monoclinic Ta<sub>6</sub>O<sub>13</sub> (space group C2/m) (+2.4% biaxial strain in the (001) plane) was studied in DFT (PBEsol), where its computed energy gap equals 0.00 eV.
Within HSE06 hybrid DFT, trigonal Sn<sub>3</sub>ZrS<sub>8</sub> (space group P-3m1) is found to have a computed energy gap of 1.72 eV.
Within r2SCAN meta-GGA, tetragonal Cu<sub>2</sub>TiSc (space group P4/mmm) (-2.4% biaxial strain in the (001) plane) is found to have a computed energy gap of 0.00 eV.
Within DFT (PBEsol), monoclinic K<sub>5</sub>RbBr<sub>6</sub> (space group C2/m) (on the lattice of RbK5Cl6) is found to have a computed energy gap of 4.72 eV.
Within DFT (PBEsol), orthorhombic HgLi<sub>2</sub>GeO<sub>4</sub> (space group C222<sub>1</sub>) (+3% uniaxial strain along [010], other dimensions held) is found to have a computed energy gap of 1.47 eV.
rhombohedral AlVO<sub>3</sub> (space group R-3) (-4.5% biaxial strain in the (0001) plane, other dimensions held) was studied in DFT (PBEsol), where its computed energy gap equals 0.00 eV.
monoclinic B<sub>2</sub>NP (space group Cm) (+0.75% biaxial strain in the (001) plane) was studied in HSE06@PBE, where its computed energy gap equals 1.75 eV.
Within GW (G0W0@PBE), PI3 (space group P63) is found to have a computed energy gap of 3.25 eV.
Within DFT (PBE), trigonal Sn<sub>2</sub>MgSSe<sub>2</sub> (space group P-3m1) is found to have a computed energy gap of 0.00 eV.
Within AM05, rhombohedral Sn<sub>4</sub>Si (space group R-3m) is found to have a computed energy gap of 0.00 eV.
MnFe2 (space group C2/m) was studied in WC, where its computed energy gap equals 0.00 eV.
beta-Ta<sub>2</sub>N was studied in DFT (PBE), where its computed energy gap equals 0.00 eV. Measurements on Ta2N (phase not stated) find a band gap of 0 eV (metallic, no gap).
Within r2SCAN meta-GGA, cubic AuAg<sub>3</sub>Mg<sub>4</sub> (space group Im-3m) (-0.75% biaxial strain in the (001) plane) is found to have a computed energy gap of 0.00 eV.
orthorhombic InCdScO<sub>4</sub> (space group Imma) (+3% uniaxial strain along [100]) was studied in r2SCAN meta-GGA, where its computed energy gap equals 2.25 eV.
trigonal HfKCsF<sub>6</sub> (space group P3m1) (on the lattice of CsRbHfF6) was studied in r2SCAN meta-GGA, where its computed energy gap equals 8.09 eV.
monoclinic GeSi<sub>5</sub>N<sub>8</sub> (space group Pm) (-2% biaxial strain in the (001) plane) was studied in HSE06@PBE, where its computed energy gap equals 5.71 eV.
Within DFT (PBE), HfZrTi2Si2Ge2 (space group Pm) (-3% biaxial strain in the (100) plane) is found to have a computed energy gap of 0.00 eV.
Within DFT (PBE), Ti3MoCo2 (space group Fmm2) (+1% uniaxial strain along [100]) is found to have a computed energy gap of 0.00 eV.
Within PBE0@PBE, CaPb2Zr3O9 (space group Amm2) (+2% uniaxial strain along [010]) is found to have a computed energy gap of 5.19 eV.
Within PBE+D3(BJ), orthorhombic In<sub>2</sub>W<sub>2</sub>PC (space group Amm2) is found to have a computed energy gap of 0.00 eV.
Within TPSS, CdHgTe2 (space group P3m1) (+2% biaxial strain in the (0001) plane, other dimensions held) is found to have a computed energy gap of 0.00 eV.
tetragonal Ti<sub>2</sub>SrBaO<sub>6</sub> (space group I4mm) (-2.4% biaxial strain in the (001) plane) was studied in DFT (PBEsol), where its computed energy gap equals 1.89 eV. Measurements on Ba0.5Sr0.5TiO3 (alloy, Pm-3m) find an optical gap of 3.05 eV (film, spin-coated at 5500 rpm on Si(100), annealed 850 C, reflectance Tauc plot).
cubic inverse perovskite Ba<sub>3</sub>NSb was studied in PBE0, where its computed energy gap equals 1.28 eV.
Within MS2, cubic Laves phase Zn<sub>2</sub>Mg (-3% biaxial strain in the (001) plane) is found to have a computed energy gap of 0.00 eV. When unstrained Zn2Mg (P63/mmc) is measured, the band gap is 0 eV (metallic, no gap).